1. WC-type MoP, (11-20) face, film thickness 8.1 Å: RPBE (remark: doubtful: it includes the strain energy of another functional's geometry) surface formation energy 2.21 J m⁻²
2. θ-Al₂O₃, (001) face, film thickness 5.5 Å: MACE-MPA-0+D3(BJ) (machine-learned potential) surface formation energy 1.23 J m⁻²; vs expt.: Al2O3 (phase not stated): mean surface energy = 0.905 J/m² (polycrystal)
3. PdNiGe₂ (Pmc2₁), (010) face, film thickness 18.0 Å: SevenNet-l3i5 (machine-learned potential) surface formation energy 1.37 J m⁻²
4. Pb₂CdAs₂ (Cmc2₁), (100) face, film thickness 6.7 Å: DFT-PBEsol (remark: doubtful: it includes the strain energy of another functional's geometry) surface formation energy 0.61 J m⁻²
5. TaSiC₂ (P6₃mc), (11-20) face, film thickness 4.8 Å: MACE-MPA-0 (machine-learned potential) surface formation energy 1.78 J m⁻²
6. Mo (Im-3m), (111) surface, 6.3 Å film: spline MEAM (force field) surface formation energy 3.22 J m⁻²; vs expt.: Mo (Im-3m): mean surface energy = 1.96 J/m² (at melting point)
7. IrSbS (Pmn2₁), (100) face, film thickness 3.8 Å: DFT (LDA) surface formation energy 1.14 J m⁻²
8. 2H-AuAlO₂, (11-20) face, film thickness 5.9 Å: MACE-MPA-0 (machine-learned potential) surface formation energy 0.99 J m⁻²
9. rutile WO2 (P42/mnm), (100) surface, 12.5 Å film: AM05 surface formation energy 1.65 J m⁻²
10. In₂GaAl₂As₅ (R3m), (11-20) face, film thickness 8.3 Å: PET-OMAD-S+D3(BJ) (machine-learned potential) surface formation energy 0.85 J m⁻²
11. NbO (Pm-3m), (110) face, film thickness 7.9 Å: SevenNet-0 (machine-learned potential) surface formation energy 1.59 J m⁻²
12. AuInTe₂ (R3m), (11-20) face, film thickness 4.6 Å: DFT-PBE surface formation energy 0.09 J m⁻²
13. CsBrF (I4/mmm), (110) face, film thickness 6.1 Å: SevenNet-0 (machine-learned potential) surface formation energy 0.07 J m⁻²
14. Te (P3₁21), (0001) face, film thickness 10.0 Å: r2SCAN+D3(BJ) (remark: doubtful: it includes the strain energy of another functional's geometry) surface formation energy 0.49 J m⁻²
15. tetragonal AgGaS₂, (110) face, film thickness 12.0 Å: PBE+D3(BJ) (remark: doubtful: it includes the strain energy of another functional's geometry) surface formation energy 0.62 J m⁻²
16. CoNiSi₂ (Pmn2₁), (100) face, film thickness 9.4 Å: PET-OMat-S (machine-learned potential) surface formation energy 1.91 J m⁻²
17. SiC (P6₃/mmc), (10-10) face, film thickness 7.4 Å: r2SCAN+rVV10 (remark: doubtful: it includes the strain energy of another functional's geometry) surface formation energy 3.58 J m⁻²; vs expt.: SiC (phase not stated): mean surface energy = 2.8 J/m² (ceramic)
18. Hf3TiC4 (R-3m), (11-20) surface, 6.4 Å film: DFT-PBE (remark: doubtful: it includes the strain energy of another functional's geometry) surface formation energy 3.51 J m⁻²
19. VSiC₂ (P3m1), (11-20) face, film thickness 6.2 Å: DFT-PBEsol surface formation energy 2.44 J m⁻²
20. α-WP₂, (100) face, film thickness 14.9 Å: DFT-PBE surface formation energy 1.52 J m⁻²
21. Sc3Ga2N5 (I4/mmm), (110) surface, 4.4 Å film: DFT-PBEsol surface formation energy 1.09 J m⁻²
22. Ta2O5 (Pmmn), (010) surface, 19.5 Å film: DFT-PBE (remark: doubtful: it includes the strain energy of another functional's geometry) surface formation energy 0.62 J m⁻²
23. L21 LaCu₂In, (110) face, film thickness 7.2 Å: PBE+D4 (remark: doubtful: it includes the strain energy of another functional's geometry) surface formation energy 1.27 J m⁻²
24. MnP-type NiSi (Pnma), (001) surface, 5.6 Å film: DFT-PBEsol (remark: doubtful: it includes the strain energy of another functional's geometry) surface formation energy 2.14 J m⁻²
25. FeSb₂ (Pnnm), (010) face, film thickness 6.5 Å: DFT-PBE surface formation energy 0.93 J m⁻²
26. Al4PAs2Sb (Cm), (010) surface, 6.1 Å film: SevenNet-0 (machine-learned potential) surface formation energy 0.57 J m⁻²
27. Zr2SiGe (Pmn21), (010) surface, 7.0 Å film: DFT-r2SCAN (remark: doubtful: it includes the strain energy of another functional's geometry) surface formation energy 2.15 J m⁻²
28. NaCl-type HfC, (001) face, film thickness 16.3 Å: DFT (LDA) (remark: doubtful: it includes the strain energy of another functional's geometry) surface formation energy 2.22 J m⁻²; vs expt.: HfC (phase not stated): mean surface energy = 2.13 J/m² (1723 K, multiphase equilibrium)
29. ZrO2 (Pca21), (100) surface, 7.9 Å film: DFT-PBE (remark: doubtful: it includes the strain energy of another functional's geometry) surface formation energy 1.10 J m⁻²; vs expt.: ZrO2 (monoclinic, P21/c): mean surface energy = 3.4 J/m² (surface enthalpy, anhydrous surface, averaged over facets, calorimetry on nanoparticles)
30. NiAgAl₂ (R-3m), (11-20) face, film thickness 7.0 Å: r2SCAN+rVV10 (remark: doubtful: it includes the strain energy of another functional's geometry) surface formation energy 1.60 J m⁻²
31. beta-WSi₂, (0001) face, film thickness 4.4 Å: DFT-PBEsol surface formation energy 2.34 J m⁻²
32. MnVO₄ (Pmn2₁), (100) face, film thickness 4.3 Å: DFT-PBE surface formation energy 0.88 J m⁻²